rev-vdW-DF2 gives HCHO adsorbed on Al/Cu-terminated θ-CuAl2(101) a nearest-neighbour C_ads–Al_surf distance of 2.03 Å, a nearest-neighbour O_ads–Al_surf distance of 1.81 Å, a nearest-neighbour O_ads–Cu_surf distance of 2.11 Å, a d$_{max}$(C-H) within the adsorbate of 1.11 Å and a C–O bond length in the adsorbate of 1.45 Å.